Calculated properties

With HSE06, we obtain for N on O's site next to Sc on Hf's site in HfO2 (space group Pca21) (charge +3, spin 1/2, on the O site with 3 Hf at a mean 2.10 Å, about C1 symmetry, nucleus: O with 4 Hf at 2.12 to 2.28 Å, 2.51 Å from the atom with the most spin) (remark: the electron may be partly the host's own) an isotropic hyperfine parameter a for ¹⁷O of -4.81 MHz, a ¹⁷O dipolar hyperfine coupling T (A∥ = a_iso + 2T) of -3.27 MHz, a nuclear quadrupole coupling constant of ¹⁷O of -1.46 MHz, a ηQ of 0.16, an integrated spin magnetization in the atom's Voronoi volume of 0.018 electrons and a s-projected spin magnetization within the atom's PAW sphere of 0.001 electrons. With HSE06, we obtain for Ge at the Al position adjacent to Si at the Al position in α-Al2O3 (space group R-3c) (charge +1, spin 1/2, about C1 symmetry, nucleus: O with 3 Al at 1.85 to 1.95 Å and 1 Ge at 2.14 Å, 2.14 Å from the atom with the most spin) (remark: this charge is never the stable one) an isotropic hyperfine parameter a for ¹⁷O of -64.1 MHz, a ¹⁷O dipolar hyperfine coupling T (A∥ = a_iso + 2T) of -11.8 MHz, a nuclear quadrupole coupling constant of ¹⁷O of 2.20 MHz, a ηQ of 0.55, an integrated spin magnetization in the atom's Voronoi volume of 0.072 electrons and a s-projected spin magnetization within the atom's PAW sphere of 0.007 electrons.